DFT results

We ran ωB97M-V//ωB97X-D3(BJ) on the reaction H2CS(g) + e⁻ → CH2⁺(g) + S(g) + 2e⁻ (remark: not checked against measurements) and found that its thermochemical onset at 0 K is 15.94 eV. We ran r2SCAN-D4//ωB97X-D3(BJ) on the gas-phase dissociative ionization e⁻ + IrCp(CO)(NH3) → Ir(CO)(NH3) + Cp⁺ + 2 e⁻ (remark: not checked against measurements) and found that its thermochemical onset at 0 K is 11.04 eV. We ran r2SCAN-D4//ωB97X-D3(BJ) on the reaction FeH2(CO)2(g) + e⁻ → FeH(CO)2⁺(g) + H(g) + 2e⁻ (remark: not checked against measurements; a ground state's spin is unsure; a structure keeps a stray imaginary mode) and found that its thermochemical onset at 0 K is 10.23 eV. When the gas-phase dissociative electron attachment e⁻ + Li(allyl) → Li⁻ + allyl is calculated with ωB97M-V//ωB97X-D3(BJ) (remark: not checked against measurements), the thermochemical onset at 0 K is 1.75 eV. We ran CCSD(T)//ωB97X-D3(BJ) on the gas-phase DEA reaction WCl2Br + e⁻ → WCl2 + Br⁻ (remark: not checked against measurements; a ground state's spin is unsure) and found that its thermochemical onset at 0 K is 0.49 eV. We ran PBE0-D3(BJ)//ωB97X-D3(BJ) on SnCl2⁻ formation from gaseous SnCl2(AsH3) by electron-induced dipolar dissociation with loss of AsH3⁺ (remark: not checked against measurements) and found that its thermochemical onset at 0 K is 8.48 eV. We ran r2SCAN-D4//ωB97X-D3(BJ) on the gas-phase dissociative ionization e⁻ + IrCp(CNMe) → Ir(CNMe)⁺ + Cp + 2 e⁻ (CNMe: methyl isocyanide) (remark: not checked against measurements; a ground state's spin is unsure) and found that its thermochemical onset at 0 K is 10.64 eV. When the gas-phase dissociative ionization e⁻ + Ti(NEtMe)2 → Ti(NEtMe) + NEtMe⁺ (rearranged) + 2 e⁻ is calculated with ωB97M-V//ωB97X-D3(BJ) (remark: not checked against measurements; a ground state's spin is unsure), the thermochemical onset at 0 K is 8.68 eV. We ran ωB97M-V//ωB97X-D3(BJ) on the electron-induced cleavage of a free NbO(OH)2 molecule into neutral NbO(OH), the OH⁺ fragment ion and 2 outgoing electrons (remark: not checked against measurements) and found that its thermochemical onset at 0 K is 18.31 eV. We ran r2SCAN-D4//ωB97X-D3(BJ) on the gas-phase DEA reaction SiF3(NH2) + e⁻ → SiF2(NH2) + F⁻ (remark: not checked against measurements) and found that its thermochemical onset at 0 K is 3.55 eV. When e + ClO → O+ + Cl- + e (ion-pair production, gas phase) is calculated with ωB97M-V//ωB97X-D3(BJ) (remark: not checked against measurements; unsure, as CCSD(T) disagrees), the thermochemical onset at 0 K is 12.98 eV. We ran r2SCAN-D4//ωB97X-D3(BJ) on the reaction AlHI2(g) + e⁻ → AlI2⁺(g) + H(g) + 2e⁻ (remark: not checked against measurements) and found that its thermochemical onset at 0 K is 10.51 eV. We ran PBE0-D3(BJ)//ωB97X-D3(BJ) on the gas-phase dissociative ionization e⁻ + tBu-dad → (CH3)3CNCHCNC(CH3)3 + H⁺ + 2 e⁻ (parent molecule: 1,4-di-tert-butyl-1,4-diazabutadiene) and found that its thermochemical onset at 0 K is 17.43 eV. When the electron-induced cleavage of a free Mn(CO)2 molecule into neutral Mn(CO), the CO⁺ fragment ion and 2 outgoing electrons is calculated with PBE0-D3(BJ)//ωB97X-D3(BJ) (remark: not checked against measurements; a ligand is only loosely held, with no true bond), the thermochemical onset at 0 K is 15.06 eV. When the gas-phase dissociative ionization e⁻ + Rh(hfac)(C2H4)2 → Rh(C2H4)2⁺ + hfac + 2 e⁻ (hfac: hexafluoroacetylacetonato) is calculated with PBE0-D3(BJ)//ωB97X-D3(BJ) (remark: not checked against measurements; a ground state's spin is unsure), the thermochemical onset at 0 K is 10.89 eV. We ran ωB97M-V//ωB97X-D3(BJ) on the production of NCO⁻ plus Zr(NCO)3 by dissociative attachment of a free electron to vapor-phase Zr(NCO)4 (remark: not checked against measurements) and found that its thermochemical onset at 0 K is 1.61 eV.